First-principles data

HfTe4 (space group P4/mcc, No. 124)
functional: r²SCAN+rVV10
density ρ: 7.31 g/cm³
energy relative to competing phases: 20 meV/atom
E_coh: 3.92 eV per atom
DOS at the Fermi level: 0.20 per eV per atom

HfPt5Si (space group P4/mmm)
functional: DFT-r2SCAN
density ρ: 17.60 g/cm³
E_coh: 6.49 eV per atom
DOS at the Fermi level: 0.171 per eV per atom

Nb11RuSi24 (space group C2)
functional: DFT-r2SCAN
density ρ: 5.69 g/cm³
energy relative to competing phases: 135 meV/atom
E_coh: 5.65 eV per atom
DOS at the Fermi level: 0.38 per eV per atom

CaMgSnSiP4 (space group Pc)
functional: DFT-r2SCAN
density ρ: 2.88 g/cm³
energy relative to competing phases: 74 meV/atom
E_coh: 3.72 eV per atom

Hf2TeO6 (space group P21)
functional: DFT-r2SCAN
density ρ: 8.13 g/cm³
energy relative to competing phases: 72 meV/atom
E_coh: 6.39 eV per atom

SbSeS5 (space group P1, No. 1)
functional: r²SCAN+rVV10
density ρ: 3.03 g/cm³
energy relative to competing phases: 106 meV/atom
E_coh: 2.99 eV per atom

SnGe2Si (space group P-4m2, No. 115)
functional: DFT-r2SCAN
density ρ: 4.90 g/cm³
E_coh: 3.85 eV per atom

Fe8Ga (space group I4/mmm)
functional: DFT-r2SCAN
density ρ: 7.96 g/cm³
energy relative to competing phases: 18 meV/atom
E_coh: 4.50 eV per atom
DOS at the Fermi level: 0.54 per eV per atom

Zr3Co11Cd2B2 (space group R-3m)
functional: DFT-r2SCAN
density ρ: 8.54 g/cm³
energy relative to competing phases: 78 meV/atom
E_coh: 4.85 eV per atom
DOS at the Fermi level: 0.67 per eV per atom

LiLa2CoO6 (space group R-3)
functional: r²SCAN+U
density ρ: 6.54 g/cm³
energy relative to competing phases: 46 meV/atom

TiAlPrBaO6 (space group P4mm, No. 99)
functional: DFT-r2SCAN
density ρ: 6.33 g/cm³
energy relative to competing phases: 40 meV/atom

Al4Co5Si6 (space group R-3m, No. 166)
functional: DFT-r2SCAN
density ρ: 4.75 g/cm³
energy relative to competing phases: 85 meV/atom
E_coh: 4.74 eV per atom
DOS at the Fermi level: 0.59 per eV per atom

Cu2BaO4 (space group C2/m, No. 12)
functional: r²SCAN+rVV10
density ρ: 5.07 g/cm³
energy relative to competing phases: 42 meV/atom
E_coh: 4.56 eV per atom

ScLa3Se (space group P4/nmm, No. 129), spin-restricted
functional: r²SCAN+rVV10
density ρ: 5.61 g/cm³
E_coh: 4.71 eV per atom
DOS at the Fermi level: 1.17 per eV per atom

Pt6NiCoMn8 (space group Ama2, No. 40)
functional: DFT-r2SCAN
density ρ: 12.78 g/cm³
energy relative to competing phases: 44 meV/atom
E_coh: 4.92 eV per atom
DOS at the Fermi level: 0.24 per eV per atom

Cu2Pt6B (space group P-62m, No. 189)
functional: DFT-r2SCAN
density ρ: 17.78 g/cm³
energy relative to competing phases: 99 meV/atom
E_coh: 5.44 eV per atom
DOS at the Fermi level: 0.61 per eV per atom